Within DFT-PBEsol, D022 tantalum trialuminide (remark: without LO-TO splitting) is found to have an ω_max(Γ) of 359 1/cm.
rhombohedral SrSn2As2 (R-3m) was studied in DFT-PBEsol (remark: without LO-TO splitting), where its ω_max(Γ) equals 191 1/cm.